crystal; case; method; remark; initial-state Ga 1s core-level shift (CLS) from the mean Ga binding energy in the defect-free film [eV]; ΔEB(Ga 1s, initial state) with respect to the same site in the defect-free cell [eV]
low-density amorphous InGaZnO4 (4.75 g/cm³); "Ga atom (bonded to 4 O; 3.64 Å from the defect) at an O vacancy holding two H (charge +2; as one H on metal and a hydroxyl; the missing O was bonded to 2 In and 1 Zn; nearest metals In at 2.0 Å, Zn at 2.5 Å, Zn at 2.8 Å, Zn at 3.7 Å and Ga at 4.0 Å)"; r²SCAN; "not checked against measurements; a learned potential made the glass; includes a lasting rearrangement of the glass; without the cell's charged background, about 0.2 eV higher per unit of positive charge; with the core hole its sign may differ"; 0.47; 0.08